First-principles data

Crystal & Space group & Theory & Remark & Result \\
\hline
monoclinic Ni$_2$InSb & P2$_1$ & WC & doubtful: it includes the strain energy of another functional's geometry & E$_f$ 0.0 eV atom⁻¹ \\
orthorhombic TaVSe$_5$ & Pmc2$_1$ & LAK & - & D(E) averaged from about 0.4 eV below to about 0.4 eV above E$_F$ 0.378 states/eV per atom; spin polarization around the Fermi energy 29.78 %; highest spin moment of any atom 1.536 μB \\